DFT results

Formula	Theory	Depth of the first electron [eV]	Relaxation energy of the first electron [eV]
four-coordinate vacancy with one Mg neighbor in the polar phase of HfO2 at a relative chemical potential Δμ(O) of −3 eV	HSE06	1.93	1.32